ZnHgSSe (R3m), (11-20) surface, 4.1 Å film
functional: PW91
ionization potential: 5.71 eV